1. H at an interstitial site in amorphous InGaZnO4 formed by cooling at 270 K/ps, charge -1, as a hydroxyl whose O is bonded to Zn at 2.04 Å, In at 2.15 Å, In at 2.28 Å, with the next O 1.62 Å from H: r²SCAN (remark: a learned potential made the glass; this method's wavenumbers just missed their lab check) harmonic O–H bond-stretching wavenumber 2940 1/cm, d(O–H) 1.005 Å, net atomic charge of H from Bader analysis 0.62 e
2. Cl on O's site in free-standing monolayer SnO: dielectric-dependent range-separated hybrid r2SCAN stable defect charge q (E_F = midgap) 1 e, maximum stable charge state 1 e, lowest thermodynamically stable charge state -1 e
3. LaCu2Ge2 in I4/mmm, r2SCAN structure: PBEsol + Boltzmann transport with a constant relaxation time (remark: the same calculation in r2SCAN missed its lab check on Hall coefficients for a constant mean free path) ordinary R_H (B ∥ a, B → 0, 295 K) 3.16 ×10⁻¹⁰ m³/C, low-field ordinary Hall coefficient R_H at 295 K for B ∥ c 0.604 ×10⁻¹⁰ m³/C, ordinary Hall coefficient R_0 in the weak-field limit at 295 K, averaged over directions (negative for electron-like carriers) 2.31 ×10⁻¹⁰ m³/C
4. bare Ru(0001), C atom (bonded to H, 2 C and Ru, and to 3 Ru of the surface) of intact adsorbed Ru(EtCp)2, coverage 0.99 per nm²: PBEsol ΔSCF on r2SCAN+rVV10 geometries (remark: not checked against measurements; at best metastable, as a reacted form is lower) ΔE_B(C 1s) after adding the work function Φ of the adsorbate-free surface, relative to C bound to H, 2 C and Ru in gaseous (EtCp)2Ru (1.43, 1.43 and 2.18 Å from its non-H neighbors) 0.88 eV
5. nickel monoaluminide in Pm-3m, freestanding 0.72-nm-thick (100)-oriented thin film, 5 atomic layers, both faces Al-terminated, with 6.1 F atoms/nm² adsorbed in an ordered layer on the top face, 300 K, current along [010]: RPBE on rescaled r2SCAN geometries (remark: not checked against measurements) ballistic electrical conductance per unit width with a rigid -0.2 eV shift of the Fermi level 8.69 G₀/nm, ballistic electrical conductance per unit width with a rigid -0.1 eV shift of the Fermi level 8.23 G₀/nm, ballistic electrical conductance per unit width with a rigid +0.1 eV shift of the Fermi level 8.15 G₀/nm, ballistic electrical conductance per unit width with a rigid +0.2 eV shift of the Fermi level 8.80 G₀/nm
6. polar orthorhombic (space group No. 29) Hf0.5Zr0.5O2 with Sc on 6.25% of cation sites, compensating V_O on 1.56% and uncompensated V_O on 1.56% of O sites, stress-free, one quasi-random Hf15Zr15Sc2O62 cell, lowest unconstrained path found for polarization reversal in 32 formula units: HSE06 on r2SCAN+rVV10 geometries computed bandgap energy (at the transition state) 2.20 eV
7. ferroelectric orthorhombic hafnium oxide, point defect Li(i): r²SCAN (remark: this charge state isn't settled) Q_Bader(Li), q = -1 0.86 e
8. amorphous SiO2 with one OH group to six Si (modelled as Si36O75H6), one HF molecule, at one cell's lowest site, centred 2.55 Å from the nearest atom of the undisturbed glass, closest contact H to O 1.59 Å: PBE0-D3(BJ) on r2SCAN+rVV10 geometries (remark: not checked against measurements; the glass is a bond-switching model) E(host + dissolved gas) − E(host) − E(free gas) -0.55 eV
9. AlCl2I* -> AlCl2* + I* on γ-TiAl(110) with Al termination: harmonic transition-state theory on optB88-vdW//rev-vdW-DF2 (remark: the same calculation in rev-vdW-DF2 missed its lab check on barriers; the saddle is mainly another motion than the bond's breaking) decadic logarithm of the forward rate coefficient in s⁻¹ at 200 °C 11.5, decadic logarithm of the forward rate coefficient in s⁻¹ at 300 °C 11.6, decadic logarithm of the forward rate coefficient in s⁻¹ at 400 °C 11.8, log10 of the site-normalized backward rate constant in s⁻¹ at unit coverages, 300 °C 11.3, log₁₀ of the surface reaction probability per collision from the gas phase at 300 °C 0.0
10. gas-phase dissociative ionization e⁻ + AsH2(vinyl) → AsH(vinyl)⁺ + H + 2 e⁻: PBE0-D3(BJ)//ωB97X-D3(BJ) (remark: not checked against measurements) thermochemical threshold at 0 K 11.01 eV
11. the gas-phase dissociative electron attachment e⁻ + MnI(CO) → Mn(CO) + I⁻: B2GP-PLYP-D3(BJ)//ωB97X-D3(BJ) (remark: not checked against measurements; spin-contaminated; a ligand is only loosely held, with no true bond) thermochemical threshold at 0 K -0.42 eV
12. gas-phase dissociative electron attachment e⁻ + Ru(allyl)2(CO)2 → Ru(allyl)(CO)2⁻ + allyl: r2SCAN-D4//ωB97X-D3(BJ) (remark: not checked against measurements) thermochemical threshold at 0 K 0.39 eV
13. Zn_Si in the surface plane of C54-TiSi2(111) (Si termination), axes a < b < c: RPBE on rescaled rev-vdW-DF2 geometries (remark: the same calculation in rev-vdW-DF2 missed its lab check on pure metals; the clean surface is partly reconstructed) energy to replace one silicon atom with zinc using the elemental solids as reservoirs 0.38 eV, energy of the impurity at this site relative to the same kind of site 4.4 Å deep (negative means more stable here) -0.50 eV
14. CoH(PF3)4 adsorbed on the Al/Co-terminated CoAl(110) surface: r2SCAN+rVV10//rev-vdW-DF2 (remark: the same calculation in rev-vdW-DF2 missed its lab check on binding energies; the slab's lower magnetic state isn't used) ΔG_ads (harmonic approximation, 200 °C, 10 Pa) 0.75 eV, ΔG_ads (harmonic approximation, 300 °C, 10 Pa) 1.03 eV, ΔG_ads (harmonic approximation, 400 °C, 10 Pa) 1.30 eV
15. loss of one H atom from adsorbed Si2H6 to the Mo(110) surface, leaving SiH3SiH2* and H*, at a N(CH3)2 precoverage of 4.5 per nm², 1.12 nm² cell: harmonic transition-state theory on rev-vdW-DF2 (remark: this method missed its lab check on clean surfaces' barriers; it may split as it lands; the saddle is mainly another motion than the bond's breaking) decadic logarithm of the forward rate coefficient in s⁻¹ at 200 °C 1.5, decadic logarithm of the forward rate coefficient in s⁻¹ at 300 °C 3.1, decadic logarithm of the forward rate coefficient in s⁻¹ at 400 °C 4.3
16. Si(100)-(2×1), with one Br on each dimer atom: r2SCAN ΔSCF on r2SCAN+rVV10 geometries (remark: its lab check passed, but had no case like this) Si 2p3/2 core-electron binding energy (CEBE) in the slab interior at ~6 Å depth, referred to vacuum and anchored to one measured line 104.68 eV
17. 4H-silicon carbide in P6_3mc, nearest-neighbor O(i)–Mg(Si) pair, 4H polytype, charge -2, C1 symmetry, local vibrational mode: the 2nd highest of 2 found about its light atoms, mostly of atoms other than the defect's O: r²SCAN fractional contribution to the mode kinetic energy from a C neighbour 1.41 Å away from the O of the defect 0.73, modal KE fraction (nearby Si, higher value of 2) 0.09, modal KE fraction (nearby Si, lower value of 2) 0.08, KE(defect O)/KE(mode) 0.05
18. wet-etch step in which HF in water breaks the Ga-O bond of the Ga2O3 cluster model GaF2(H2O)-OGa(OH)2(H2O), 3 further explicit waters, etchant at 1 mol/L, a path on which the metal first binds the new group: ωB97M-V/SMD//B3LYP-D4 (remark: this method missed its lab check; includes the metal's uptake of water; the metal may hold too few waters; forms with a further bridge, which can be much lower, were left out) ΔG_RC relative to isolated reactants (T = 25 °C) -10.0 kJ mol⁻¹, ΔG‡(TS1) vs. separated reactants (Ga–F formation + H transfer, 25 °C) -5.2 kJ mol⁻¹, ΔG(separated reactants → intermediate) at 25 °C, with the bond still intact and a new ligand other than water on the metal -26.3 kJ mol⁻¹, Gibbs energy at 25 °C of the second transition state, where the gallium–oxygen bond breaks, referenced to infinitely separated reactants -5.7 kJ mol⁻¹, ΔG of the product complex vs. separated reactants (25 °C) -21.6 kJ mol⁻¹
19. wurtzite AlN with Ca on 12.5% of the cation sites and Ge on 12.5% of the cation sites, stress-free, one quasi-random Al36Ca6Ge6N48 cell, single domain: HSE06 (remark: not checked against measurements) piezoelectric coefficient e33 1.33 C/m², piezoelectric coefficient e31 -0.53 C/m², piezoelectric coefficient e15 -0.35 C/m², thin-film piezoelectric stress constant e31,f (clamped) -0.98 C/m²
20. dicobalt hexacarbonyl tert-butylacetylene adsorbed on Si0.5Ge0.5(100)-(2×1), with one H on each dimer atom, coverage 0.41 per nm², intact: r2SCAN+rVV10 (remark: one random arrangement of the alloy) Q_Bader(adsorbate), net -0.05 e, change in vacuum level on adsorption -0.35 eV
21. single gas-phase pair of neutral K and Kr atoms, lowest electronic state found, classical scattering by the repulsive part of the potential, by centre-of-mass energy: scalar-relativistic PBE0 (remark: not checked against measurements) σ_m at 100 eV 4.53 Å², σ_m at 300 eV 2.54 Å², σ_m at 1000 eV 1.20 Å², σ_m at 3000 eV 0.576 Å²
22. process PFBr(g) + e⁻ → PBr(g) + F⁺(g) + 2e⁻: ωB97M-V//ωB97X-D3(BJ) (remark: not checked against measurements) thermochemical threshold at 0 K 22.30 eV
23. gas-phase dissociation Co(CO)2(NO)(NCMe) → Co(CO)(NO)(NCMe) + CO, NCMe: acetonitrile: r2SCAN-D4//ωB97X-D3(BJ) (remark: not checked against measurements) BDE(0 K) 1.66 eV
24. clean (110) surface of GaAs, surface Ga atom (bonded to 3 As; 0.7 Å below the surface's top heavy atom; one of 6 alike): r2SCAN on r2SCAN+rVV10 geometries initial-state Bader charge of Ga (no core hole) 0.65 e, Q_Bader of Ga (final state, incl. core-hole charge) 0.55 e